F-43m BeSe(110) on R-3m B(01-12) by r²SCAN+rVV10 => W_sep 1.69 J/m2, shortest nearest-neighbour distance across the interface 1.80 Å, interface dipole potential -0.459 eV
P42/mnm MgH2(100) on P42/mnm TiO2(100), fit 2 by r²SCAN+rVV10 => W_sep 1.94 J/m2, shortest nearest-neighbour distance across the interface 1.93 Å, interface dipole potential -0.339 eV
Au2O3 (010)/Ta3N5 (001) by r²SCAN+rVV10 => W_sep 3.29 J/m2, shortest nearest-neighbour distance across the interface 2.06 Å, interface dipole potential 1.13 eV
Cu (001)/S-terminated 211 MAX-structured Ti2SC (0001) interface by r²SCAN+rVV10 => W_sep 2.08 J/m2, W_ad (capped at 2γ_metal) 2.08 J/m2, contact angle 88.4 deg, equilibrium interfacial distance d_0 1.99 Å
P63/mmc MoSe2(0001) on P21/c Bi2O3(010) by r²SCAN+rVV10 => W_sep 0.267 J/m2, shortest nearest-neighbour distance across the interface 3.15 Å, interface dipole potential 0.198 eV
InGaP2 (001) [zincblende (100)]/NiO (100) by r²SCAN+rVV10 => W_sep 1.19 J/m2, shortest nearest-neighbour distance across the interface 1.94 Å, interface dipole potential 0.774 eV
double-layer TeO2 by r²SCAN+rVV10 => work of separation W_sep 0.436 J/m2, shear stiffness 37.0 GPa/nm, van der Waals gap (nucleus to nucleus) 2.08 Å
Fm-3m LuS(100) on Pnma Nb2C(011) by r²SCAN+rVV10 => W_sep 2.19 J/m2, shortest nearest-neighbour distance across the interface 2.35 Å, ΔΦ (LuS relative to Nb2C) -1.48 eV